Simulation summary

Q: What does hybrid DFT (HSE06) give for the (001) CuCrP2Se6 surface (C2) (outermost layer 3 Se, subsurface P, from the bulk band edges)?
A: The EA is 4.24 eV.

Q: What does DFT (r2SCAN) give for a small electron polaron in CaZn3O4 (Cm) (remark: no self-trapped carrier was found)?
A: The energy gain upon self-trapping is 0.00 eV.

Q: What does r2SCAN with HSE06 band edges give for nitrogen at the oxygen position (N_O) in Na2Te2O5 (C2/c) (site 8f at 0.15 0.5 0.25) (remark: further charges may be stable)?
A: The emission FWHM at 300 K for electron capture in charge state 0 is 0.63 eV.

Q: What does DFT (r2SCAN) give for the (10-11) Sr4RuO6 surface (R-3c) (outermost layer O, subsurface 2 Sr, from the bulk band edges)?
A: The VBM depth below vacuum is 1.87 eV.

Q: What does r2SCAN+U give for a random solid solution of Fe0.75Al0.25F3 (R-3c)?
A: The mixing energy is 9.4 meV per atom, the mixing enthalpy interaction parameter is 0.200 eV per shared site, the net spin magnetization is 0.00 Bohr magnetons per atom, the D_calc is 3.59 g cm⁻³ and the relative excess volume V^E/V_Vegard is -0.6 %.

Task: estimate the DFT (r2SCAN) result for the (110) Ag2CdSiTeS3 surface (Cm) (outermost layer half a layer of Te, subsurface Ag, from the bulk band edges).
Answer: EA 4.85 eV

Task: estimate the r2SCAN with HSE06 band edges result for an arsenic vacancy (V_As) in ZnSiAsP (Cc) (in the growth that favours it most).
Answer: formation energy at the VBM for charge state +1 1.90 eV, formation energy at the VBM for charge state 0 2.59 eV and formation energy at the VBM for charge state -1 3.77 eV

Q: What does r2SCAN+rVV10 give for the (0001) RbGdSe2 surface (R-3m) (outermost layer half a layer of Rb, subsurface Se)?
A: The sphere-integrated magnetic moment of the topmost gadolinium atoms is 6.99 μ_B.

Task: estimate the r2SCAN with HSE06 band edges result for Zn on Pt's site in ZnPtF6 (R-3) (in the growth that favours it most) (remark: further charges may be stable).
Answer: formation energy at the VBM for charge state -2 6.05 eV

Q: What does DFT (r2SCAN) give for the (010) surface of MgNb2O6 (Pbcn) (ending in 6 O over Mg, from the bulk band edges)?
A: The EA is 3.67 eV.

Task: estimate the r2SCAN with HSE06 band edges result for F on O's site in orthorhombic Ba2SiO4 (Pnma) (site 4c at 0.19 0.25 0.43).
Answer: (+/-) CTL above the VBM 4.86 eV and (+/-) CTL below the CBM 1.57 eV

Task: estimate the DFT (r2SCAN) result for the (100) UCr2Al20 surface (Fd-3m) (outermost layer 4 Al, subsurface Al).
Answer: workfunction 4.36 eV

Q: What does hybrid DFT (HSE06) give for sulfur at the nitrogen position (S_N) in Ba(N3)2 (P2_1/m) (site 2e at 0.78 0.25 0.58)?
A: The (+/0) CTL above the VBM is 2.14 eV, the (+/0) CTL below the CBM is 2.95 eV, the (0/-) CTL above the VBM is 2.93 eV and the (0/-) CTL below the CBM is 2.16 eV.

Q: What does PBE0 give for nitrogen at the oxygen position paired with an oxygen vacancy (N_O–V_O) in MgO (Fm-3m)?
A: The metastable (3+/2+) CTL above the VBM is 0.49 eV.

Task: estimate the DFT (r2SCAN) result for the (010) surface of FeMo3S4 (P-1) (ending in FeS over S).
Answer: surface energy σ 0.40 J/m²

Q: What does DFT (r2SCAN) give for the (101) Zr2Pd2GaBi surface (I-42d) (outermost layer Pd, subsurface ZrBi, Pd and ZrGa and, on the other side, outermost layer ZrBi, subsurface Pd and ZrGa)?
A: The mean surface excess energy per unit area is 1.48 J/m² and the mean direction-averaged surface stress (tensile positive) is 1.9 N/m.

Q: What does DFT (r2SCAN) give for the (01-12) surface of Ta2CoAl3 (R-3m) (ending in Ta over CoAl)?
A: The workfunction is 3.91 eV.

Q: What does DFT (r2SCAN) give for the (100) Ta2C surface (Pnnm) (outermost layer half a layer of C, subsurface 2 Ta)?
A: The surface energy σ is 3.61 J/m².

Q: What does r2SCAN+rVV10 give for the (001) Bi4(P2Se6)3 surface (P-1) (outermost layer Se, subsurface Se and 3 Se)?
A: The surface energy σ is 0.20 J/m².

Q: What does r2SCAN+rVV10 give for a random alloy of PtSeS (P-3m1)?
A: The mean Pt–Se NN distance is 2.50 Å and the mean Pt–S NN distance is 2.40 Å.

Q: What does r2SCAN with HSE06 band edges give for Ti on Nb's site in LaMg2NbN4 (Pmn21)?
A: The unpaired electron count at charge +3 is 0.00, the unpaired electron count at charge +2 is 1, the unpaired electron count at charge 0 is 1 and the unpaired electron count at charge -1 is 0.00.

Task: estimate the r2SCAN+rVV10 with HSE06 band edges result for chlorine at the sulfur position (Cl_S) in InSbS (C2/m) (in the growth that favours it most) (remark: further charges may be stable).
Answer: midgap formation energy 0.79 eV

Q: What does hybrid DFT (HSE06) give for zirconium at the hafnium position paired with a hafnium vacancy (Zr_Hf–V_Hf) in monoclinic HfO2 (remark: Zr_Hf–v_Hf(-4) may not be converged; v_Hf(-4) may not be converged)?
A: The binding energy Eb (Zr_Hf^{0} + V_Hf^{4-} → (Zr_Hf-V_Hf)^{4-}, > 0 is attractive) is 0.09 eV.

Q: What does hybrid DFT (HSE06) give for bismuth on a lattice site paired with platinum on a lattice site (Bi_Si–Pt_Si) in c-Si (remark: another spin is within 0.1 eV)?
A: The spin magnetic moment in the +1 charge state is 0 μ_B and the spin magnetic moment in the 0 charge state is 1 μ_B.